DFT results

Compound	Symmetry	System	Functional	Remark	Result
amorphous indium gallium zinc oxide (In:Ga:Zn = 1:2:1 in atomic ratio) with interstitial oxygen	-	at a site where it rests at charge 0 as a peroxide ion, with O bonded to Zn at 2.04 Å, Zn at 2.04 Å, Zn at 2.05 Å, and O bonded to Ga at 2.01 Å, In at 2.20 Å	hybrid DFT (HSE06)	a learned potential made the glass; not checked against measurements, and a related check on crystals missed; one site in one model; includes a lasting rearrangement of the glass	trap level E$_{t}$ − E$_{v}$ (0/−2) 1.58 eV
HfAl	Cmcm	interstitial Hf	PBEsol + transition-state theory with r2SCAN vibrations	the same calculation in r2SCAN missed its lab check on diffusion in compounds; its lowest form is Hf on Al's site plus Al interstitial; a lower path may exist	log10(D$_{defect}$,b / cm² s⁻¹) at 300 °C -16.3
Sn replacing Ga, plus added H, near the interface of an amorphous HfO$_{2}$ layer on amorphous InGa$_{3}$Zn$_{2}$O$_{8}$	-	2.6 Å into the amorphous InGa3Zn2O8 from interface 1	DFT (r2SCAN)	one site in one model; this method missed its lab check	O-H bond distance, charge state +2 0.975 Å; harmonic ν(O-H) at charge state +2 3572 1/cm; anharmonic oxygen-hydrogen stretching wavenumber, charge +2 3368 1/cm; harmonic O-D bond-stretching wavenumber, charge state q = +2 2601 1/cm; anharmonic O-D stretch wavenumber at charge state +2 2492 1/cm
Be(OH)⁻ formation through loss of neutral OH in DEA to gaseous Be(OH)$_{2}$	-	-	PBE0-D3(BJ)//ωB97X-D3(BJ)	not checked against measurements	thermochemical threshold at 0 K 4.96 eV